Simulation summary

Q: What does PBEsol give for orthorhombic Ni5Zr (No. 65) (on the lattice of TiNi5) (remark: without LO-TO splitting)?
A: The highest phonon wavenumber at q = 0 (without LO–TO splitting) is 308 1/cm.

Task: estimate the r2SCAN result for CdInPSe (R3m) (-1.5% uniaxial strain along [0001]).
Answer: E_strain 1.783 meV atom⁻¹ and σ_uniaxial (tensile > 0) -1.288 GPa

Q: What does HSE06 give for tetragonal LaSi2TaO8 (No. 119)?
A: The calculated minimum direct energy gap is 4.755 eV and the harmonic mean of the directional hole effective masses is 1.196 m0.

Task: estimate the PBEsol result for CsLuO2 (R-3m) (on the lattice of CsLaO2).
Answer: calculated bandgap energy 2.31 eV